Crystal & Symmetry & Case & Functional & Remark & Substitution energy [eV] \\
\hline
Al2O3 & Pm & N substituting for O (site 8 of 9), 1 in 18 & MS-PBEl & doubtful: it includes the strain energy of another functional's geometry & 5.08 \\
tetragonal AgCuInGaSe$_{4}$ & I$\bar{4}$ & $\mathrm{Cd_{Cu}}$, on 1 of 4 sublattice sites & SG4 & - & 0.24 \\
hexagonal CaGa$_{2}$As$_{2}$ & P6$_{3}$/mmc & $\mathrm{Hg_{Ga}}$, on 1 of 28 sublattice sites & DFT-r2SCAN & doubtful & 0.74 \\
monoclinic Ca$_{2}$Ir$_{2}$GaAl & C2/c & $\mathrm{Ru_{Ir}}$, on 1 of 8 sublattice sites & DFT-PBEsol & - & 1.17 \\
monoclinic Hf$_{2}$ZrAgN & P2/m & $\mathrm{As_{N}}$, on 1 of 6 sublattice sites & r²SCAN+SOC & doubtful: it includes the strain energy of another functional's geometry & 5.28 \\
Ti5Al2C3 & R-3m & Si substituting for Al, 1 in 8 & DFT-r2SCAN & - & -0.31 \\
ε-InSe & P-6m2 & Y substituting for In (site 2 of 2), 1 in 16 & r²SCAN+D3(BJ) & - & -1.46 \\
tetragonal Y$_{4}$Ag & I4/m & $\mathrm{Au_{Ag}}$, on 1 of 5 sublattice sites & r²SCAN+SOC & - & -1.30 \\
Mg4LaZn8 & C2/m & Mn substituting for Mg, 1 in 8 & DFT-r2SCAN & - & 0.23 \\
monoclinic Ag$_{2}$Ga$_{2}$S$_{3}$Te & C2 & $\mathrm{Pb_{Ga}}$, on 1 of 8 sublattice sites & DFT (LDA) & doubtful: it includes the strain energy of another functional's geometry & 1.64 \\
TaSi3C4 & P3m1 & N substituting for C (site 3 of 4), 1 in 16 & optB88-vdW & doubtful: it includes the strain energy of another functional's geometry & -1.12 \\
hexagonal CuCNS & P6$_{3}$mc & $\mathrm{Nb_{Cu}}$, on 1 of 8 sublattice sites & MS-B86bl & doubtful: it includes the strain energy of another functional's geometry & 2.46 \\
monoclinic HfSe$_{3}$ (hafnium triselenide) & P2$_{1}$/m & $\mathrm{Ce_{Hf}}$, on 1 of 8 sublattice sites & DFT-r2SCAN & doubtful: it includes the strain energy of another functional's geometry & -0.91 \\
NiAs-type scandium monotelluride & - & $\mathrm{Mo_{Sc}}$, on 1 of 24 sublattice sites & r²SCAN+SOC & doubtful: it includes the strain energy of another functional's geometry & 3.71 \\
tetragonal Sr$_{2}$Pd$_{4}$P$_{3}$Sb & P$\bar{4}$m2 & $\mathrm{Pb_{Sb}}$, on 1 of 4 sublattice sites & rMS-RPBEl & doubtful: it includes the strain energy of another functional's geometry & 0.84 \\
BGO (BGO) & - & $\mathrm{Pd_{Ge}}$, on 1 of 6 sublattice sites & SevenNet-l3i5 (machine-learned potential) & - & 5.84 \\
tetragonal Ca$_{2}$Ni$_{3}$As$_{4}$ & P4mm & $\mathrm{Ge_{As}}$ (5-fold site), on 1 of 16 sublattice sites & DFT-r2SCAN & - & 0.55 \\
Bi2CuO4 & I4/mmm & In substituting for Cu, 1 in 5 & BEEF-vdW & doubtful: it includes the strain energy of another functional's geometry & -1.06 \\
tetragonal TaSiC$_{2}$ & P$\bar{4}$m2 & $\mathrm{Nb_{Ta}}$, on 1 of 8 sublattice sites & DFT-PBEsol & - & 0.18 \\
monoclinic Cs$_{4}$HClBr$_{2}$ & P2/m & $\mathrm{Te_{Cl}}$, on 1 of 4 sublattice sites & WC & doubtful: it includes the strain energy of another functional's geometry & 3.90 \\
hexagonal Ti$_{5}$Sn$_{3}$ & P6$_{3}$/mcm & $\mathrm{Bi_{Ti}}$ (8-fold site), on 1 of 20 sublattice sites & DFT-r2SCAN & - & 3.51 \\
orthorhombic LaTa$_{2}$N$_{4}$ & Cmcm & $\mathrm{Y_{La}}$, on 1 of 6 sublattice sites & DFT-PBEsol & - & -0.44 \\
trigonal RuCd$_{2}$C$_{6}$N$_{6}$ & P$\bar{3}$1m & $\mathrm{P_{N}}$, on 1 of 18 sublattice sites & r²SCAN+D3(BJ)-ATM & doubtful: the cell isn't fully relaxed & 2.70 \\
monoclinic indium niobate & - & $\mathrm{As_{Nb}}$, on 1 of 4 sublattice sites & r²SCAN+D3(BJ)-ATM & - & 6.00 \\